DFT results

Task: estimate the DFT (r2SCAN) result for NbP2 (space group C2/m) (+1% biaxial strain in the (001) plane, other dimensions held) (remark: without LO-TO splitting).
Answer: maximum zone-center phonon frequency (no LO-TO splitting) 426 cm^-1

Task: estimate the DFT (PBEsol) result for Cl6 Ir1 K1 Rb2 (space group I4/m) (remark: without LO-TO splitting).
Answer: maximum zone-center phonon frequency (no LO-TO splitting) 338 cm^-1

Task: estimate the HISS+SOC result for Ba6 Mg1 Se8 Zn1 (space group R32) (remark: without LO-TO splitting).
Answer: maximum zone-center phonon frequency (no LO-TO splitting) 376 cm^-1

Q: What does DFT (PBEsol) give for As1 Ba1 F1 Zn1 (space group P4/nmm) (remark: without LO-TO splitting)?
A: The maximum zone-center phonon frequency (no LO-TO splitting) is 272 cm^-1.

Q: What does DFT (r2SCAN) give for ordered AlP0.5As0.5 (space group Pmc2_1) (remark: without LO-TO splitting)?
A: The maximum zone-center phonon frequency (no LO-TO splitting) is 426 cm^-1.

Task: estimate the DFT (PBEsol) result for HfV2Mo3 (space group Cmmm) (remark: without LO-TO splitting).
Answer: maximum zone-center phonon frequency (no LO-TO splitting) 266 cm^-1

Q: What does PET-OMAD-S (machine-learned potential) give for Be1 Hg4 Se5 (space group I-4) (-1% biaxial strain parallel to (001)) (remark: without LO-TO splitting)?
A: The maximum zone-center phonon frequency (no LO-TO splitting) is 449 cm^-1.

Q: What does r²SCAN+D3(BJ)-ATM give for Ag1 S1 Se1 Y1 (space group Cmm2) (remark: without LO-TO splitting)?
A: The maximum zone-center phonon frequency (no LO-TO splitting) is 302 cm^-1.

Task: estimate the DFT (r2SCAN) result for Br2 Cs1 F2 Rb1 (space group I4mm) (P = 2 GPa) (remark: without LO-TO splitting).
Answer: maximum zone-center phonon frequency (no LO-TO splitting) 297 cm^-1

Task: estimate the DFT (r2SCAN) result for ordered Si0.125Ge0.875 (space group P-4m2) (-3% axial strain in the [110] direction) (remark: without LO-TO splitting).
Answer: maximum zone-center phonon frequency (no LO-TO splitting) 405 cm^-1

Q: What does DFT (PBEsol) give for Cs1 Sb1 Te2 (space group R-3m) (remark: without LO-TO splitting)?
A: The maximum zone-center phonon frequency (no LO-TO splitting) is 152 cm^-1.

Q: What does DFT (r2SCAN) give for InAlBP3 (space group Cm) (remark: without LO-TO splitting)?
A: The maximum zone-center phonon frequency (no LO-TO splitting) is 678 cm^-1.

Q: What does HSE06+D3(BJ) give for Au1 C1 N1 O1 (space group Cmcm) (in the AgNCO lattice) (remark: without LO-TO splitting)?
A: The maximum zone-center phonon frequency (no LO-TO splitting) is 2234 cm^-1.

Task: estimate the DFT (PBEsol) result for Al1 As1 H1 Na1 (space group P6_3mc) (under uniaxial strain of +2% in the [11-20] direction, other dimensions fixed) (remark: without LO-TO splitting).
Answer: maximum zone-center phonon frequency (no LO-TO splitting) 1599 cm^-1

Q: What does DFT (PBEsol) give for B1 ScS (-0.75% axial strain in the [001] direction) (remark: without LO-TO splitting)?
A: The maximum zone-center phonon frequency (no LO-TO splitting) is 342 cm^-1.

Q: What does r²SCAN+rVV10 give for Bi2 Ge2 O5 (space group P-3m1) (remark: without LO-TO splitting)?
A: The maximum zone-center phonon frequency (no LO-TO splitting) is 395 cm^-1.